First-principles data

compound & symmetry & case & functional & remark & highest Γ-point phonon frequency [cm-1] \\
\hline
Zn5C2Te & P-62m & - & MACE-MPA-0+D3(BJ) (machine-learned potential) & without LO-TO splitting & 617 \\
CsTiSSe & No. 25 & - & PET-OMat-S (machine-learned potential) & without LO-TO splitting & 309 \\
Y$_{3}$NTe$_{3}$ & No. 189 & - & DFT (PBE) & without LO-TO splitting & 609 \\
WPI & - & sheet & DFT (PBE) & without LO-TO splitting & 302 \\